Computed values

1. Zr35Te [P-6m2]: r2SCAN formation energy per atom -0.02 eV/atom
2. CuIr2O6 [Cmmm]: r2SCAN formation energy per atom -0.81 eV/atom
3. Au12As [R-3]: r2SCAN formation energy per atom 0.07 eV/atom
4. Sn2O2Br [I4/mmm]: r2SCAN+rVV10 formation energy per atom -1.26 eV/atom
5. Si7C7H9 [C2/m]: r2SCAN formation energy per atom -0.14 eV/atom
6. Tl2Ti5O11 [C2/m]: r2SCAN+U+rVV10 formation energy per atom -2.87 eV/atom
7. MnRh2O4 [Fd-3m]: r2SCAN+U formation energy per atom -1.33 eV/atom
8. karelianite (V2O3): SCAN formation energy per atom -2.71 eV/atom [observed: formation enthalpy = -299.4 kcal/mol (298 K)]
9. Bi4Cu4O4S5 [P2/m]: r2SCAN+rVV10 formation energy per atom -0.73 eV/atom
10. Zn3Ga2Sn2SiN8 [Pc]: r2SCAN formation energy per atom -0.43 eV/atom
11. Zn3BeO4 [Cm]: HSE06 formation energy per atom -1.77 eV/atom
12. ScO(IO3) [Pnma]: r2SCAN+D4 formation energy per atom -1.78 eV/atom
13. chernovite-(Y) (YAsO4): r2SCAN formation energy per atom -2.62 eV/atom
14. B2 CsBr: r2SCAN+rVV10 formation energy per atom -2.06 eV/atom [observed: formation enthalpy = -97.7 kcal/mol (298 K)]
15. Sm2ZnNiO6 [P21/c]: r2SCAN formation energy per atom -2.54 eV/atom
16. ThCo3 [R-3m]: r2SCAN formation energy per atom -0.07 eV/atom
17. Hf2Zr5TlC6Bi [P3m1]: r2SCAN formation energy per atom -0.87 eV/atom
18. Sm2BiSb [R-3m]: r2SCAN formation energy per atom -1.31 eV/atom
19. OsSeS [P213]: HSE06 formation energy per atom -0.42 eV/atom
20. Cs2Th5Sb6 [R-3m]: r2SCAN+rVV10 formation energy per atom -0.95 eV/atom
21. CuAl5Te8 [Pm], no spin: r2SCAN+rVV10 formation energy per atom -0.48 eV/atom
22. Mg13TeS12 [C2/m]: r2SCAN formation energy per atom -1.60 eV/atom
23. Ni3Pt4 [R3]: r2SCAN formation energy per atom -0.08 eV/atom
24. Cs6Li5AlAs2Te2Se2 [Ibam]: r2SCAN+rVV10 formation energy per atom -1.14 eV/atom
25. Na3Ba2Th3F18 [Cm]: r2SCAN+rVV10 formation energy per atom -4.05 eV/atom
26. Hf6Ga3Ge6SiTe2 [Imm2]: r2SCAN+rVV10 formation energy per atom -0.61 eV/atom
27. Mo2SiO4 [Fddd]: r2SCAN+U formation energy per atom -2.05 eV/atom
28. Y2O2Te [I4/mmm]: r2SCAN formation energy per atom -3.25 eV/atom
29. CaLaN3 [I41md]: r2SCAN formation energy per atom -0.99 eV/atom
30. CsSc21B24Sb6N6 [P-62m]: r2SCAN formation energy per atom -1.07 eV/atom
31. Sr7In [Pnma]: r2SCAN formation energy per atom -0.16 eV/atom
32. Nb3Ag [P4/nmm]: r2SCAN formation energy per atom 0.08 eV/atom